DFT results

amorphous In-Ga-O with In:Ga = 1:2, Ga atom (bonded to 5 O; to 4 O without the defect; 2.15 Å from the defect) at an O vacancy (charge +2; the missing O was bonded to 1 In and 2 Ga; nearest metals Ga at 2.1 Å, Ga at 2.4 Å, Ga at 2.8 Å, In at 3.2 Å and Ga at 3.4 Å) | r²SCAN (remark: not checked against measurements; a learned potential made the glass; includes a lasting rearrangement of the glass; without the cell's charged background, about 0.2 eV higher per unit of positive charge; with the core hole its sign may differ) | Ga 1s XPS binding energy shift (initial-state approximation) referenced to the mean of all Ga sites in the defect-free film: 0.18 eV | Ga 1s binding energy shift without final-state effects, relative to the same atom in the absence of the defect: 0.16 eV
In-Ga-Zn oxide (amorphous, 4:2:3 metal atomic ratio), Ga atom (with a share of the trapped electrons; neighbours O at 1.84, 1.91 and 2.11 Å; nearest metal Zn at 2.46 Å; 1.49 Å from the defect) at an O vacancy with one H 2.2 Å away (charge -1; as H on metal; the missing O was bonded to 1 In, 1 Ga and 2 Zn; the metals nearest to the vacant site are Zn at 1.4 Å, Ga at 1.5 Å, Zn at 2.0 Å, In at 2.4 Å and Zn at 3.4 Å) | r²SCAN (remark: not checked against measurements; a learned potential made the glass; it may ionize in a larger cell; metals trap two of the electrons, and in HSE06 such forms are almost never as stable as charge +1; without the cell's charged background, about 0.2 eV higher per unit of positive charge; with the core hole its sign may differ) | Ga 1s XPS binding energy shift (initial-state approximation) referenced to the mean of all Ga sites in the defect-free film: -0.08 eV | Ga 1s binding energy shift without final-state effects, relative to the same atom in the absence of the defect: -0.03 eV
In-Ga-Zn oxide (amorphous, 3:2:1 metal atomic ratio), Ga atom (neighbours O at 1.88, 1.94, 1.99, 2.14 and 2.19 Å; H at 1.73 Å; nearest metal In at 2.89 Å; 1.73 Å from the defect) at interstitial H (charge -1; as H on metal; nearest metals Ga at 1.7 Å, Ga at 1.9 Å, Ga at 2.8 Å, Ga at 2.9 Å and In at 3.3 Å) | r²SCAN (remark: not checked against measurements; a learned potential made the glass; usually not the lowest form at this charge; without the cell's charged background, about 0.2 eV higher per unit of positive charge; with the core hole its sign may differ) | Ga 1s XPS binding energy shift (initial-state approximation) referenced to the mean of all Ga sites in the defect-free film: -0.14 eV | Ga 1s binding energy shift without final-state effects, relative to the same atom in the absence of the defect: -0.24 eV
amorphous Ga2O3, Ga atom (bonded to 5 O; 3.24 Å from the defect) at an O vacancy with one H 2.4 Å away (charge -1; as H on metal; the missing O was bonded to 4 Ga; the metals nearest to the vacant site are Ga at 1.2 Å, Ga at 1.5 Å, Ga at 3.2 Å, Ga at 3.4 Å and Ga at 3.4 Å) | r²SCAN (remark: not checked against measurements; a learned potential made the glass; metals trap two of the electrons; without the cell's charged background, about 0.2 eV higher per unit of positive charge; with the core hole its sign may differ) | Ga 1s XPS binding energy shift (initial-state approximation) referenced to the mean of all Ga sites in the defect-free film: 0.11 eV | Ga 1s binding energy shift without final-state effects, relative to the same atom in the absence of the defect: -0.04 eV
amorphous Ga-Zn-O with Ga:Zn = 1:1, Ga atom (bonded to 4 O; 3.65 Å from the defect) at an O vacancy holding two H (charge 0; as two H on metals; the missing O was bonded to 2 Ga and 1 Zn; nearest metals Ga at 1.7 Å, Ga at 2.9 Å, Ga at 3.1 Å, Zn at 3.6 Å and Ga at 3.7 Å) | r²SCAN (remark: not checked against measurements; a learned potential made the glass; includes a lasting rearrangement of the glass; with the core hole its sign may differ) | Ga 1s XPS binding energy shift (initial-state approximation) referenced to the mean of all Ga sites in the defect-free film: -0.17 eV | Ga 1s binding energy shift without final-state effects, relative to the same atom in the absence of the defect: 0.02 eV
amorphous In-Ga oxide (In:Ga = 1:1), Ga atom (bonded to 4 O; 3.30 Å from the defect) at interstitial H (charge -1; as H on metal; nearest metals Ga at 1.5 Å, In at 2.3 Å, Ga at 3.2 Å, In at 3.3 Å and Ga at 3.3 Å) | r²SCAN (remark: not checked against measurements; a learned potential made the glass; usually not the lowest form at this charge; without the cell's charged background, about 0.2 eV higher per unit of positive charge; with the core hole its sign may differ) | Ga 1s XPS binding energy shift (initial-state approximation) referenced to the mean of all Ga sites in the defect-free film: -0.09 eV | Ga 1s binding energy shift without final-state effects, relative to the same atom in the absence of the defect: 0.03 eV
In-Ga-Zn oxide (amorphous, 1:1:2 metal atomic ratio), Ga atom (bonded to 4 O; 2.74 Å from the defect) at interstitial H (charge -1; as a hydroxyl; nearest metals Zn at 2.5 Å, Zn at 2.6 Å, Ga at 2.7 Å, In at 2.9 Å and Zn at 3.0 Å) | r²SCAN (remark: not checked against measurements; a learned potential made the glass; metals trap two of the electrons, and in HSE06 such forms are almost never as stable as charge +1; includes a lasting rearrangement of the glass; without the cell's charged background, about 0.2 eV higher per unit of positive charge; with the core hole its sign may differ) | Ga 1s XPS binding energy shift (initial-state approximation) referenced to the mean of all Ga sites in the defect-free film: 0.01 eV | Ga 1s binding energy shift without final-state effects, relative to the same atom in the absence of the defect: 0.12 eV
amorphous In-Ga-O with In:Ga = 1:5, Ga atom (bonded to 5 O; 3.79 Å from the defect) at interstitial H (charge -1; as a hydroxyl; nearest metals Ga at 2.6 Å, Ga at 2.6 Å, Ga at 2.8 Å, Ga at 2.8 Å and In at 3.0 Å) | r²SCAN (remark: not checked against measurements; a learned potential made the glass; the structure isn't a minimum in HSE06; metals trap two of the electrons, and in HSE06 such forms are almost never as stable as charge +1; includes a lasting rearrangement of the glass; without the cell's charged background, about 0.2 eV higher per unit of positive charge; with the core hole its sign may differ) | Ga 1s XPS binding energy shift (initial-state approximation) referenced to the mean of all Ga sites in the defect-free film: -0.20 eV | Ga 1s binding energy shift without final-state effects, relative to the same atom in the absence of the defect: 0.13 eV
In-Ga-Zn oxide (amorphous, 2:1:2 metal atomic ratio), Ga atom (with a share of the trapped electrons; neighbours O at 1.86, 1.90 and 1.93 Å; nearest metal Ga at 2.39 Å; 2.55 Å from the defect) at interstitial H (charge -1; as a hydroxyl; nearest metals Ga at 2.3 Å, Ga at 2.5 Å, Ga at 2.6 Å, Zn at 2.6 Å and In at 2.6 Å) | r²SCAN (remark: not checked against measurements; a learned potential made the glass; metals trap two of the electrons, and in HSE06 such forms are almost never as stable as charge +1; includes a lasting rearrangement of the glass; without the cell's charged background, about 0.2 eV higher per unit of positive charge; with the core hole its sign may differ) | Ga 1s XPS binding energy shift (initial-state approximation) referenced to the mean of all Ga sites in the defect-free film: 0.23 eV | Ga 1s binding energy shift without final-state effects, relative to the same atom in the absence of the defect: 0.12 eV
amorphous InGaZnO4, Ga atom (neighbours O at 1.89, 1.91, 1.94 and 1.99 Å; H at 1.67 Å; nearest metal Ga at 2.88 Å; 1.67 Å from the defect) at interstitial H (charge -1; as H on metal; nearest metals Ga at 1.7 Å, Zn at 1.7 Å, Zn at 2.7 Å, Ga at 3.3 Å and Ga at 3.3 Å) | r²SCAN (remark: not checked against measurements; a learned potential made the glass; usually not the lowest form at this charge; includes a lasting rearrangement of the glass; without the cell's charged background, about 0.2 eV higher per unit of positive charge; with the core hole its sign may differ) | Ga 1s XPS binding energy shift (initial-state approximation) referenced to the mean of all Ga sites in the defect-free film: 0.16 eV | Ga 1s binding energy shift without final-state effects, relative to the same atom in the absence of the defect: 0.00 eV
amorphous In-Ga oxide (In:Ga = 3:1), Ga atom (bonded to 5 O; 3.61 Å from the defect) at an O vacancy (charge +2; the missing O was bonded to 3 In; nearest metals In at 2.4 Å, In at 2.6 Å, In at 2.8 Å, In at 2.8 Å and Ga at 2.9 Å) | r²SCAN (remark: not checked against measurements; a learned potential made the glass; without the cell's charged background, about 0.2 eV higher per unit of positive charge; with the core hole its sign may differ) | Ga 1s XPS binding energy shift (initial-state approximation) referenced to the mean of all Ga sites in the defect-free film: 0.09 eV | Ga 1s binding energy shift without final-state effects, relative to the same atom in the absence of the defect: 0.02 eV
amorphous Ga-Zn oxide (Ga:Zn = 2:1), Ga atom (bonded to 4 O; 3.11 Å from the defect) at an O vacancy (charge 0; the missing O was bonded to 2 Ga and 1 Zn; nearest metals Ga at 1.4 Å, Ga at 1.6 Å, Zn at 2.4 Å, Ga at 3.1 Å and Ga at 3.3 Å) | r²SCAN (remark: not checked against measurements; a learned potential made the glass; with the core hole its sign may differ) | Ga 1s XPS binding energy shift (initial-state approximation) referenced to the mean of all Ga sites in the defect-free film: 0.23 eV | Ga 1s binding energy shift without final-state effects, relative to the same atom in the absence of the defect: -0.14 eV
In-Ga-Zn oxide (amorphous, 2:3:1 metal atomic ratio), Ga atom (bonded to 5 O; 3.38 Å from the defect) at an O vacancy holding two H (charge 0; as two H on metals; the missing O was bonded to 1 In, 2 Ga and 1 Zn; nearest metals Ga at 2.0 Å, Ga at 2.2 Å, In at 2.3 Å, Zn at 2.8 Å and Ga at 3.4 Å) | r²SCAN (remark: not checked against measurements; a learned potential made the glass; with the core hole its sign may differ) | Ga 1s XPS binding energy shift (initial-state approximation) referenced to the mean of all Ga sites in the defect-free film: 0.02 eV | Ga 1s binding energy shift without final-state effects, relative to the same atom in the absence of the defect: -0.18 eV
amorphous In-Ga-Zn oxide (In:Ga:Zn = 1:2:1), Ga atom (bonded to 4 O; 3.89 Å from the defect) at interstitial H (charge -1; as H on metal; nearest metals Ga at 1.6 Å, In at 2.1 Å, Zn at 2.9 Å, Zn at 3.4 Å and Zn at 3.4 Å) | r²SCAN (remark: not checked against measurements; a learned potential made the glass; usually not the lowest form at this charge; includes a lasting rearrangement of the glass; without the cell's charged background, about 0.2 eV higher per unit of positive charge; with the core hole its sign may differ) | Ga 1s XPS binding energy shift (initial-state approximation) referenced to the mean of all Ga sites in the defect-free film: -0.17 eV | Ga 1s binding energy shift without final-state effects, relative to the same atom in the absence of the defect: -0.09 eV
In-Ga-Zn oxide (amorphous, 1:4:1 metal atomic ratio), Ga atom (bonded to 4 O; 3.41 Å from the defect) at interstitial H (charge +1; as a hydroxyl; nearest metals Ga at 2.3 Å, Ga at 2.6 Å, In at 2.7 Å, Zn at 3.0 Å and Ga at 3.2 Å) | r²SCAN (remark: not checked against measurements; a learned potential made the glass; without the cell's charged background, about 0.2 eV higher per unit of positive charge; with the core hole its sign may differ) | Ga 1s XPS binding energy shift (initial-state approximation) referenced to the mean of all Ga sites in the defect-free film: 0.07 eV | Ga 1s binding energy shift without final-state effects, relative to the same atom in the absence of the defect: 0.10 eV
amorphous Ga-Zn-O with Ga:Zn = 1:5, Ga atom (neighbours O at 1.83, 1.84, 1.85 and 1.90 Å; nearest metal Zn at 2.73 Å; 3.41 Å from the defect) at interstitial H (charge +1; as a hydroxyl; nearest metals Zn at 2.5 Å, Zn at 2.5 Å, Zn at 2.6 Å, Zn at 2.8 Å and Zn at 2.9 Å) | r²SCAN (remark: not checked against measurements; a learned potential made the glass; includes a lasting rearrangement of the glass; without the cell's charged background, about 0.2 eV higher per unit of positive charge; with the core hole its sign may differ) | Ga 1s XPS binding energy shift (initial-state approximation) referenced to the mean of all Ga sites in the defect-free film: 0.56 eV | Ga 1s binding energy shift without final-state effects, relative to the same atom in the absence of the defect: 0.48 eV
amorphous Ga-Zn-O with Ga:Zn = 5:1, Ga atom (with a share of the trapped electrons; neighbours O at 1.89, 1.94 and 2.00 Å; nearest metal Ga at 2.41 Å; 2.54 Å from the defect) at interstitial H (charge -1; as a hydroxyl; nearest metals Zn at 2.5 Å, Ga at 2.5 Å, Ga at 2.6 Å, Ga at 2.6 Å and Ga at 2.8 Å) | r²SCAN (remark: not checked against measurements; a learned potential made the glass; metals trap two of the electrons; without the cell's charged background, about 0.2 eV higher per unit of positive charge; with the core hole its sign may differ) | Ga 1s XPS binding energy shift (initial-state approximation) referenced to the mean of all Ga sites in the defect-free film: 0.31 eV | Ga 1s binding energy shift without final-state effects, relative to the same atom in the absence of the defect: 0.23 eV
In-Ga-Zn oxide (amorphous, 1:3:2 metal atomic ratio), Ga atom (bonded to 4 O; 2.39 Å from the defect) at interstitial H (charge +1; as a hydroxyl; nearest metals Ga at 2.4 Å, In at 2.5 Å, In at 2.5 Å, Zn at 2.7 Å and Ga at 2.9 Å) | r²SCAN (remark: not checked against measurements; a learned potential made the glass; without the cell's charged background, about 0.2 eV higher per unit of positive charge; with the core hole its sign may differ) | Ga 1s XPS binding energy shift (initial-state approximation) referenced to the mean of all Ga sites in the defect-free film: 0.22 eV | Ga 1s binding energy shift without final-state effects, relative to the same atom in the absence of the defect: 0.21 eV
amorphous In-Ga-O with In:Ga = 2:1, Ga atom (bonded to 4 O; 2.83 Å from the defect) at interstitial H (charge -1; as a hydroxyl; nearest metals Ga at 2.4 Å, In at 2.7 Å, In at 2.8 Å, Ga at 2.8 Å and In at 3.0 Å) | r²SCAN (remark: not checked against measurements; a learned potential made the glass; it may ionize in a larger cell; metals trap two of the electrons, and in HSE06 such forms are almost never as stable as charge +1; without the cell's charged background, about 0.2 eV higher per unit of positive charge; with the core hole its sign may differ) | Ga 1s XPS binding energy shift (initial-state approximation) referenced to the mean of all Ga sites in the defect-free film: 0.17 eV | Ga 1s binding energy shift without final-state effects, relative to the same atom in the absence of the defect: 0.12 eV
In-Ga-Zn oxide (amorphous, 1:3:6 metal atomic ratio), Ga atom (bonded to 4 O; 3.24 Å from the defect) at an O vacancy (charge +2; the missing O was bonded to 2 Ga and 1 Zn; nearest metals Ga at 2.0 Å, Zn at 2.5 Å, Zn at 3.1 Å, Ga at 3.2 Å and Zn at 3.4 Å) | r²SCAN (remark: not checked against measurements; a learned potential made the glass; includes a lasting rearrangement of the glass; without the cell's charged background, about 0.2 eV higher per unit of positive charge; with the core hole its sign may differ) | Ga 1s XPS binding energy shift (initial-state approximation) referenced to the mean of all Ga sites in the defect-free film: 0.35 eV | Ga 1s binding energy shift without final-state effects, relative to the same atom in the absence of the defect: 0.28 eV
amorphous Ga-Zn-O with Ga:Zn = 1:2, Ga atom (bonded to 4 O; 3.53 Å from the defect) at interstitial H (charge -1; as a hydroxyl; nearest metals Ga at 2.3 Å, Zn at 2.4 Å, Ga at 2.6 Å, Ga at 2.7 Å and Zn at 2.8 Å) | r²SCAN (remark: not checked against measurements; a learned potential made the glass; it may ionize in a larger cell; metals trap two of the electrons, and in HSE06 such forms are almost never as stable as charge +1; without the cell's charged background, about 0.2 eV higher per unit of positive charge; with the core hole its sign may differ) | Ga 1s XPS binding energy shift (initial-state approximation) referenced to the mean of all Ga sites in the defect-free film: 0.01 eV | Ga 1s binding energy shift without final-state effects, relative to the same atom in the absence of the defect: 0.02 eV